Computed values

## SiMe3(OMe) adsorbed on amorphous SiO2 with 4.1 Si-CH3 per nm², coverage 0.69 per nm², intact
r²SCAN+rVV10 results
remark: one small patch, and a learned potential made the glass
deformation energy of the surface: 0.13 eV
deformation energy of the adsorbate: 0.03 eV
interaction energy of the deformed adsorbate and surface: -0.72 eV
nonlocal dispersion term of the adsorption energy: -0.52 eV